{"compound": "Pd + Ag system (two neutral atoms in free space)", "system": "lowest electronic state found, relative to the separate atoms", "method": "scalar-relativistic CCSD(T)", "remark": "not checked against measurements", "interatomic potential at 1 Å [eV]": 229.3, "interatomic potential at 1.1 Å [eV]": 148.5, "interatomic potential at 1.2 Å [eV]": 97.52, "interatomic potential at 1.3 Å [eV]": 63.04, "interatomic potential at 1.5 Å [eV]": 26.12, "interatomic potential at 1.6 Å [eV]": 16.43}
{"compound": "shorted parallel-plate capacitor made of (0001)-oriented WZ AlN and (101)-oriented, oxygen-terminated IrO2 electrodes", "system": "8 cation planes thick, rutile IrO2 strained to fit the film, single domain, polarized from bottom to top, with one N moved from the film's outermost layer into the electrode at the bottom interface, one per 50 Å², neutral cell, planes counted from the interface that the polarization points away from", "method": "r2SCAN+rVV10", "remark": "not checked against measurements; an electrode reconstructed; the vacancy moved or changed its form; the defect is spread over several sites", "out-of-plane polar cation–anion displacement in cation layer 7 [Å]": 0.58, "out-of-plane polar cation–anion displacement in cation layer 8 [Å]": 0.58}